Crystal & Symmetry & experiment & Method & Remark & Enthalpy of formation [eV atom⁻¹] \\
\hline
HfPt$_{2}$Si$_{2}$ & I4/mmm, no. 139 & - & optB88-vdW & - & -0.63 \\
AcBLi$_{2}$Se$_{4}$ & I$\bar{4}$2m, no. 121 & - & r2SCAN+D3(BJ)-ATM & - & -1.36 \\
LuMg$_{2}$NbO$_{6}$ & R3, no. 146 & - & WC & doubtful: it includes the strain energy of another functional's geometry & -3.06 \\
Ga$_{2}$Se$_{4}$Zn & P$\bar{4}$2m, no. 111 & - & PBEsol & - & -0.61 \\
LaTiNi2Ge2 & P-3m1 & - & LAK & - & -0.71 \\
Cd$_{2}$Hg$_{2}$S$_{5}$Zn & R3m, no. 160 & - & LDA & doubtful: it includes the strain energy of another functional's geometry & -0.51 \\
Hg2CuSbS4 & I-42m & - & r2SCAN+SOC & - & -0.19 \\
VW$_{3}$ & P4/mmm, no. 123 & - & HSE06 & doubtful: it includes the strain energy of another functional's geometry & -0.09 \\
Cd$_{3}$HgS$_{2}$Te$_{2}$ & P3m1, no. 156 & - & PBEsol & - & -0.39 \\
LaPd2Cd & R-3m & - & PBEsol & - & -0.65 \\
InGa2AlSb4 & Amm2 & - & PET-OMat-S (machine-learned potential) & - & -0.12 \\
Y2CoGe3 & Cm & - & PET-OMat-S (machine-learned potential) & - & -0.65 \\
γ-BrCu & F$\bar{4}$3m, no. 216 & formation enthalpy -25 kcal/mol, or -0.542 eV/atom (298 K) & HSE06 & - & -0.55 \\
AlCTi$_{2}$ & R3m, no. 160 & - & PET-OMat-S (machine-learned potential) & - & -0.72 \\
AuIrSr$_{4}$ & P4/mmm, no. 123 & - & PET-OMat-S (machine-learned potential) & - & -0.36 \\
Ag2GeSeTe2 & Cmc21 & - & r2SCAN+SOC & doubtful: it includes the strain energy of another functional's geometry & -0.12 \\